## an N vacancy with added H near the interface of Si3N4 on the polar faces of GaN, 6.0 Å into the GaN from interface 2, the N face, (000-1), of GaN against Si3N4
HSE06 results
remark: one site in one model; the passivant doesn't stay bonded at the defect; this method missed its lab check
+2/0 CTL relative to the GaN VBM: 2.20 eV